formula; space group; theory; result
CuMgSi4O10; P4/ncc; r2SCAN; calculated band gap 2.05 eV
Bi2F7; P21/m; HSE06; calculated band gap 2.80 eV
Hf4NbRh3; Pmmm, No. 47; r2SCAN; "nearest neighbours (Hf–Rh) 2.77 Å; nearest neighbours (Hf–Nb) 2.83 Å"
TiSn3O8; Immm, No. 71; r2SCAN; distance to the next valence band 0.53 eV